DFT results

formula & symmetry & case & functional & remark & result \\
\hline
Ru(PhEt)(chd) adsorbed on Ru(10-15) & - & PhEt: ethylbenzene, chd: 1,3-cyclohexadiene & detailed balance with unit sticking on optB88-vdW//rev-vdW-DF2 & the same calculation in rev-vdW-DF2 missed its lab check on binding energies; a bond is so stretched that an adsorbate may be little more than its pieces; some starts fell apart, so it may be short-lived & base-10 logarithm of the desorption rate constant in s⁻¹ at 200 °C -39.0; base-10 logarithm of the desorption rate constant in s⁻¹ at 300 °C -28.8; base-10 logarithm of the desorption rate constant in s⁻¹ at 400 °C -21.8 \\
gaseous CF2Cl & - & name: chlorodifluoromethyl radical & ωB97M-V without VV10//ωB97X-D3(BJ) & not checked against measurements & static isotropic electronic polarizability α$_{iso}$ 4.59 Å^3 \\
amorphous InGaZnO$_{4}$ generated with a cooling rate of 3 K/ps & - & 14 O atoms (those within 4 Å of the defect) at an O vacancy holding one H (charge +1; as H on metal; the missing O was bonded to 2 In and 1 Zn; nearest metals Zn at 2.1 Å, In at 2.1 Å, In at 2.1 Å, Ga at 3.0 Å and Zn at 3.5 Å) & r2SCAN & not checked against measurements; a learned potential made the glass; without the cell's charged background, about 0.2 eV higher per unit of positive charge & average O 1s XPS binding-energy shift (initial-state approximation, referenced to the same atoms without the defect) 0.15 eV \\
hexagonal La$_{2}$O$_{3}$ & P-3m1 & point defect $\mathrm{Mn_{La}}$, M$_{tot}$ = 1 μ_B at q = +3, M$_{tot}$ = 2 μ_B at q = +2 & HSE06 + one-dimensional multiphonon theory & the spin is unsure; may be a broken-symmetry spin state; the host also self-traps holes; from an extrapolated curve; such values missed their lab check badly, and real capture can be far faster & σ$_{p}$ (direct multiphonon, 300 K, q = +2) 1.6e-19 cm²; σ$_{p}$ (direct multiphonon, 150 K, q = +2) 5.8e-21 cm²; σ$_{p}$ (direct multiphonon, 450 K, q = +2) 7.3e-19 cm²; hole capture coefficient C$_{p}$ at 300 K by direct multiphonon capture, initial charge state +2 1.2e-12 cm³/s; thermal activation energy of σ$_{p}$ near 300 K, hole capture by the defect in charge state +2 0.11 eV \\
gaseous CH3CH(CH2)NH2 & - & - & ωB97M-V//ωB97X-D3(BJ) & not checked against measurements & first adiabatic ionization energy (cation relaxes to a rearranged structure) 4.68 eV \\
amorphous indium gallium zinc oxide with an atomic ratio of In:Ga:Zn = 5:1:3 & - & O atom (bonded to 2 In and 1 Ga; 3.60 Å from the defect) at an O vacancy (charge 0; the missing O was bonded to 1 Ga and 2 Zn; nearest metals Ga at 1.6 Å, Zn at 1.7 Å, Zn at 1.8 Å, In at 3.0 Å and Ga at 3.4 Å) & r2SCAN & not checked against measurements; a learned potential made the glass; with the core hole its sign may differ & ΔE$_{B}$(O 1s, initial state) with respect to the pristine-film O average -0.63 eV; change in the atom's initial-state O 1s binding energy on introducing the defect -0.05 eV \\
amorphous Ga2O3 & - & O atom (bonded to 3 Ga at 1.85 to 1.96 Å), defect-free, quenched sample 1 & r²SCAN with semicore states & such values missed their lab check; a learned potential made the glass & ¹⁷O quadrupole coupling C_Q (eQV_zz/h) 5.92 MHz \\
α-cristobalite SiO$_{2}$(101) with single silanols (one OH per surface Si) at 4.9 per nm² & - & reaction O-AlMe(OiPr)* + H2O + H2O → O-Al(OH)(OiPr)* + CH4 + H2O (co-reactant's ligand exchange; following O-H* + AlMe2(OiPr) → O-AlMe(OiPr)* + CH4; the grafted Al is bonded to one O and one OH of the surface), 1.63 nm² slab cell & ωB97M-V//r²SCAN+rVV10 & not checked against measurements & E$_{coads}$ of both molecules before reaction, negative = bound -1.51 eV; energy of the separated products relative to the separated reactants -1.34 eV; energy change from the separated reactants to the separated products, at the energetically preferred site found -1.45 eV; ΔE$_{rxn}$ from the separated reactants to the adsorbed products, prior to desorption -2.06 eV; combined desorption energy of both gas-phase products 0.72 eV \\
gas-phase ion-pair formation e⁻ + RuMe4 → RuMe3⁺ + CH3⁻ + e⁻ & - & - & CCSD(T)//ωB97X-D3(BJ) & not checked against measurements & minimum energy thermochemically required for the reaction at 0 K 10.00 eV \\
monoclinic ZrO2 & P21/c & Si on Zr's site next to Ti on Zr's site, charge 0, C1 symmetry, local vibrational mode: the 3rd highest of 3 & HSE06 at r²SCAN's lattice & its lab check passed, but had no case like this; the structure may be metastable in r2SCAN; may lie within the host's longitudinal optical band & wave number within the harmonic approximation 862 1/cm \\
bond scission in SiBrI* yielding SiBr* + I* on Si-terminated HfSi(210) (axes chosen so that b < c < a) & - & - & harmonic transition-state theory on RPBE//rev-vdW-DF2 & - & log10 k$_{fwd}$ (s⁻¹) at 200 °C 11.1; log10 k$_{fwd}$ (s⁻¹) at 300 °C 11.4; log10 k$_{fwd}$ (s⁻¹) at 400 °C 11.6; log10 of the reverse rate constant in s⁻¹ at 300 °C, per site at unit coverages 9.6 \\
P-for-Al substitution at the Σ3 (112)[1-10] STGB of L1_2 Al$_{3}$Sc & - & site of lowest segregation energy, one solute atom per 1.64 nm² & r2SCAN & - & distance from the P solute to the nearest Sc atom 2.63 Å; distance from the P solute to the nearest Al atom 2.73 Å; P solute charge from Bader analysis -1.95 e; Voronoi volume of the P solute 16.8 Å^3 \\
1H-MoSe$_{2}$ monolayer, free-standing, with one top-side Se point vacancy and one Cr atom & - & - & r²SCAN+rVV10 & this method missed its lab check & E$_{b}$ at the lowest-energy site, relative to the free atom (positive = bound) 2.92 eV; energy of the transition state for crossing the sheet, with the free atom as zero 0.14 eV; energy change on moving one Cr atom from the bulk to its most stable site 0.83 eV; saddle-point energy for Cr permeation through the sheet, relative to bulk Cr 3.89 eV; energy at the global minimum site vs. adatom on the pristine sheet -1.77 eV; transition-state energy for passing through the sheet, relative to an adatom on the pristine sheet 1.29 eV \\
amorphous indium gallium zinc oxide with an atomic ratio of In:Ga:Zn = 1:3:2 & - & O atom (neighbours Ga at 1.91 Å (which has 4 O), In at 2.14 Å (5 O), In at 2.14 Å (5 O), Zn at 2.43 Å (4 O); 2.69 Å from the defect) at an O vacancy holding one H (charge -1; as H on metal; the missing O was bonded to 1 In and 2 Ga; nearest metals Ga at 1.5 Å, Ga at 1.7 Å, In at 2.7 Å, Zn at 3.1 Å and In at 3.5 Å) & LAK on r²SCAN geometries & such values missed their lab check; a learned potential made the glass; metals trap two of the electrons, and in HSE06 such forms are almost never as stable as charge +1 & ¹⁷O quadrupole coupling C_Q (eQV_zz/h) 2.07 MHz; quadrupolar asymmetry parameter η$_{Q}$ 0.17 \\
Si–Ge bond cleavage in SiH(GeH$_{3}$)(OH)-GeH$_{3}$ (a cluster model of SiGe) by HF$_{2}$⁻ in aqueous solution & - & microsolvated by 3 extra waters, 1 mol/L etchant, associative route & ωB97M-V/C-PCM//B3LYP-D4 & this method missed its lab check; the change with temperature is unreliable; a lower path may exist; ωB97M-V's barriers for Ge and SiGe are far above those from measured etch rates & base-10 logarithm of the per-bond Eyring rate in s⁻¹ at 80 °C and an etchant concentration of 1 mol L⁻¹ 3.6 \\
amorphous indium gallium zinc oxide with an atomic ratio of In:Ga:Zn = 3:1:1 & - & metal atom (of those within 4 Å) whose 1s level changes most at an O vacancy (charge +2) & LAK on r²SCAN geometries & such values missed their lab check, which had only other elements; a learned potential made the glass; some sites aren't minima in HSE06; some sites include a lasting rearrangement of the glass & mean abs(C_Q) of ¹¹⁵In over 10 sites where the atom is In 296 MHz; lower end of the range of ¹¹⁵In C_Q magnitudes at 10 indium sites 115 MHz; largest ¹¹⁵In NMR quadrupolar coupling magnitude C_Q among 10 sites where the atom in question is indium 634 MHz; spread (1 s.d.) in the absolute value of the nuclear quadrupole coupling constant C_Q of ¹¹⁵In among 10 sites where the atom is indium 144 MHz; mean abs(C_Q) of ¹¹⁵In bonded to 4 O (3 sites) 402 MHz; mean abs(C_Q) of ¹¹⁵In bonded to 5 O (7 sites) 250 MHz \\
bare Cu(100) surface & - & ordered monolayer of the phosphonic acid C18H39O3P (R-PO(OH)2 → RPO3* + H2, R = octadecyl), surface density 4.51 molecules per nm², 2 in each cell & rev-vdW-DF2 & not checked against measurements & energy of reaction per attached molecule starting from the unfunctionalised substrate and the gas (negative if downhill) -2.42 eV; ΔE$_{rxn}$ per unit area (vs uncoated surface + gas, negative if exothermic) -10.9 eV/nm²; work function of the bare surface 4.81 eV \\
Rh & Fm-3m & under equibiaxial tensile strain in the (110) plane, relaxed along the normal & r2SCAN & run without spin, though a magnetic state lies lower at the highest stress & relative volume change at 0.8% biaxial strain 1.1 %; relative volume change at 2% biaxial strain 2.9 %; relative volume change at 4% biaxial strain 6.0 %; relative volume change at 6% biaxial strain 9.1 %; relative volume change at 8% biaxial strain 12.4 % \\
an interstitial N2 molecule in amorphous In-Ga-Zn oxide (In:Ga:Zn = 1:1:2) & - & charge 0, as an N2 molecule, with N bonded to no metal, and N bonded to no metal & r2SCAN & a learned potential made the glass & length of the N-N bond 1.096 Å; highest harmonic frequency from a partial Hessian of the defect atoms only 2372 1/cm; average Bader charge of those N atoms -0.04 e \\
diamond cubic Si & Fd-3m & vanadium in an interstitial position, charge +1, spin 2, about D2d symmetry, nucleus: Si with 4 Si at 2.33 to 2.41 Å and 1 V at 2.48 Å, 2.48 Å from the atom with the most spin, mean of 4 alike & r²SCAN on HSE06 geometries & the ground state is unsure; the isotropic part lacks core polarization & ²⁹Si a$_{iso}$ 10.2 MHz; anisotropic part b of the silicon-29 hyperfine interaction (where A∥ = a + 2b) -1.83 MHz \\
CF$_{2}$O adsorbed on the Mo(110) surface & - & - & rev-vdW-DF2 & this method missed its lab check; some starts fell apart, so it may be short-lived & ΔE$_{ads}$ (negative for stable adsorption) -1.42 eV; formation energy ΔE$_{f}$ with respect to gaseous H$_{2}$O, CH$_{4}$, HF and H$_{2}$ 1.34 eV \\
amorphous In-Ga-Zn oxide (In:Ga:Zn = 4:1:1) & - & O atom (of a hydroxyl; neighbours In at 2.11 Å (which has 5 O), In at 2.15 Å (5 O); H at 0.990 Å; 0.99 Å from the defect) at interstitial H (charge +1; as a hydroxyl; nearest metals In at 2.6 Å, In at 2.6 Å, In at 2.7 Å, In at 3.2 Å and In at 3.5 Å) & LAK ΔSCF on r²SCAN geometries & a learned potential made the glass; the structure isn't a minimum in HSE06; without the cell's charged background, about 0.2 eV higher per unit of positive charge & ΔE$_{B}$(O 1s) with respect to the pristine-film O average 1.21 eV \\
the gas-phase addition MoO2F2 + CH4 → Mo(CH3O)(OH)F2 & - & - & ωB97M-V on a saddle from the learned potential OrbMol-v2 & not checked against measurements; DFT didn't confirm this saddle & relative electronic energy ΔE of the singlet TS (separated reactants as zero) 329.7 kJ/mol \\
the gas-phase dissociation MoCl(NMe2)⁺ → MoCl⁺ + NMe2 & - & - & ωB97M-V//ωB97X-D3(BJ) & not checked against measurements; unsure, as CCSD(T) disagrees & energy of dissociation at 0 K 4.01 eV \\